{"formula": "zinc-blende GaAs", "sg": "F-43m", "case": "Te on As's site next to a vacancy of Ga", "xc": "r2SCAN", "relative energy of the most stable configuration found at 4.7 Å separation (q = -2, closest pair set to zero) [eV]": 0.64}
{"formula": "cubic indium oxide", "case": "complex of a Si-for-In substitution and a Ti-for-In substitution", "xc": "r2SCAN", "relative energy of the most stable configuration found at 5.08 Å separation (q = +2, closest pair set to zero) [eV]": 0.51, "relative energy of the most stable configuration found at 5.13 Å separation (q = +2, closest pair set to zero) [eV]": 0.40}
{"formula": "wurtzite GaN", "sg": "P63mc", "case": "Ca on Ga's site next to Sc on Ga's site", "xc": "r2SCAN", "relative energy of the most stable configuration found at 4.5 Å separation (q = -1, closest pair set to zero) [eV]": 0.01}
{"formula": "beta-Ga2O3", "sg": "C2/m", "case": "Zn on Ga's site next to Zn on Ga's site", "xc": "r2SCAN", "relative energy of the most stable configuration found at 4.34 Å separation (q = -2, closest pair set to zero) [eV]": -0.06}